Calculations on the tetragonal Th₃N₃Te₂(001) surface (space group I4/mmm) with r2SCAN+rVV10 yield a workfunction of 6.43 eV.
Calculations on the (0001) surface of Mg3Au (space group P63/mmc) with r2SCAN yield a workfunction of 3.24 eV.
Calculations on the tetragonal ScThGe(001) surface (space group I4/mmm) with r2SCAN yield a workfunction of 2.82 eV.
Calculations on the tetragonal Al₂Ir₂Sr(001) surface (space group I4/mmm) with r2SCAN yield a workfunction of 2.22 eV.
With r2SCAN, we obtain for the (010) surface of Sr2CuNiN2 (space group Pmmm) (no spin) a workfunction of 2.26 eV.
Calculations on the (0001) surface of CsPd3Pb5 (space group P6/mmm) with r2SCAN yield a workfunction of 2.10 eV.
Calculations on the cubic TlS(111) surface (space group Fm-3m) with PBE yield a workfunction of 3.98 eV.
Calculations on the antifluorite PbMg₂(311) surface with PBE yield a workfunction of 3.97 eV.
With r2SCAN+rVV10, we obtain for the (10-11) surface of AlB2-type ZrB2 (space group P6/mmm) a workfunction of 4.17 eV. As measured, ZrB2 (P6/mmm) has a work function of 3.74 eV (298 K).
With r2SCAN, we obtain for the tetragonal GeAs(100) surface a workfunction of 4.79 eV.
With PBE, we obtain for the trigonal PtV₈(11-20) surface (space group P-3m1) a workfunction of 4.66 eV.
Calculations on the orthorhombic RhB(111) surface (space group Cmcm) with r2SCAN yield a workfunction of 5.22 eV.